DFT results

1. polar orthorhombic (Pca21) ZrO2 with Y on 6.25% of the cation sites and compensating vacancies on 1.56% of the O sites, (111) film at -2% biaxial strain, one quasi-random Zr30Y2O63 cell: r2SCAN (remark: not checked against measurements) mean strain-clamped static permittivity, electronic plus ionic 25.1, out-of-plane static dielectric constant at fixed strain 25.7, average high-frequency dielectric constant ε∞ 4.95, static relative permittivity εr along the long axis a at constant strain 20.7, clamped static relative permittivity along b 25.7, static relative permittivity εr along the polar c-axis at constant strain 28.9
2. HfO2:(In,Ta) in the polar Pca2₁ phase, on 3.12% and 3.12% of cation sites respectively, stress-free, one quasi-random Hf30InTaO64 cell: PBEsol mean strain-clamped static permittivity, electronic plus ionic 22.5, static relative permittivity εr along the long axis a at constant strain 20.2, clamped static relative permittivity along b 25.0, static relative permittivity εr along the polar c-axis at constant strain 22.5
3. tetragonal (P42/nmc) HfO2 with uncompensated vacancies on 3.12% of the O sites, clamped to the polar phase's (111) plane at +2% biaxial strain, in its own lowest orientation, Hf32O62 cell: LDA (remark: the same calculation in r2SCAN+rVV10 missed its lab check; the tetragonal cell is distorted, and is tetragonal only on average) mean strain-clamped static permittivity, electronic plus ionic 32.9, clamped out-of-plane static dielectric constant, with the fourfold axis tilted about 55° from the normal 28.8, smallest principal value of εr^S (static) 19.9, second-largest principal static permittivity at constant strain 36.7, largest principal static dielectric constant at fixed strain 42.2
4. anatase-type TiO2 containing 1 oxygen vacancy and 1 Ti-site Sr for every 16 formula units, lowest arrangement found, stress-free, space group Pm, the ideal anatase cell's axes a ≤ b, single domain at 0 K and fixed strain: LDA (remark: the same calculation in r2SCAN+rVV10 missed its lab check; the cell is polar, so this may be a frozen ferroelectric's response) directionally averaged static relative permittivity εr 35.9, static k-value in the a direction 35.5, static permittivity εb 49.5, c-axis static dielectric constant 22.6
5. monoclinic (P21/c) ZrO2 with Ba on 6.25% of the cation sites and compensating vacancies on 3.12% of the O sites, clamped to the polar phase's (111) plane at -2% biaxial strain, in its own lowest orientation, one quasi-random Zr30Ba2O62 cell: LDA (remark: not checked against measurements) mean strain-clamped static permittivity, electronic plus ionic 21.0, static out-of-plane κ at fixed strain, long axis ≈55° and twofold axis ≈55° from the film normal, normal within its acute angle 21.2, average high-frequency dielectric constant ε∞ 5.32, smallest principal value of εr^S (static) 17.2, second-largest principal static permittivity at constant strain 21.6, largest principal static dielectric constant at fixed strain 24.4
6. polar orthorhombic (Pca21) HfO2 with Te on 12.5% of the cation sites, stress-free, one quasi-random Hf28Te4O64 cell: HSE06 mean strain-clamped static permittivity, electronic plus ionic 29.1, static relative permittivity εr along the long axis a at constant strain 36.3, clamped static relative permittivity along b 26.4, static relative permittivity εr along the polar c-axis at constant strain 24.5
7. Ge-doped monoclinic ZrO2 (P21/c) with 3.12% of cation sites doped and uncompensated O vacancies on 1.56% of O sites, stress-free, one quasi-random Zr31GeO63 cell: HSE06 (remark: not checked against measurements) mean strain-clamped static permittivity, electronic plus ionic 19.2, average high-frequency dielectric constant ε∞ 4.54, smallest principal value of εr^S (static) 16.5, second-largest principal static permittivity at constant strain 19.9, largest principal static dielectric constant at fixed strain 21.2
8. charge-compensated Zn-doped tetragonal Hf0.5Zr0.5O2 (P42/nmc) with Zn on 3.12% of cation sites and vacancies on 1.56% of O sites, clamped to the polar phase's (001) plane at +2% biaxial strain, in its own lowest orientation, one quasi-random Zr16Hf15ZnO63 cell: LDA (remark: the same calculation in r2SCAN+rVV10 missed its lab check; the tetragonal cell is distorted, and is tetragonal only on average; linear only in small fields; functionals disagree widely) mean strain-clamped static permittivity, electronic plus ionic 45.7, static ε^S33 in the film frame, with the fourfold axis in the film plane 51.1, smallest principal value of εr^S (static) 20.0, second-largest principal static permittivity at constant strain 49.2, largest principal static dielectric constant at fixed strain 68.0